DFT results

formula & space group & functional & remark & bulk modulus divided by modulus of rigidity & longitudinal elastic wave velocity (v_l) [km/s] & speed of sound (transverse waves) [km/s] & Debye sound velocity v_D [km/s] & characteristic Debye temperature Θ [K] & κ_min [W/m·K] \\
\hline
Ir2Sc2O7 & Fd-3m & DFT-r2SCAN & - & 2.31 & 6.65 & 3.48 & 3.90 & 524 & 1.5 \\
BiRh2Y2 & P4/mbm & DFT-r2SCAN & metallic, and in good metals electrons carry most of the heat & 3.14 & 4.01 & 1.90 & 2.13 & 228 & 0.56 \\
CAs2O5 & P1 & r²SCAN+rVV10 & - & 1.60 & 3.90 & 2.28 & 2.52 & 312 & 0.81 \\
NbCsB2O6 & Pmn21 & DFT-r2SCAN & - & 2.08 & 4.92 & 2.66 & 2.97 & 361 & 0.95 \\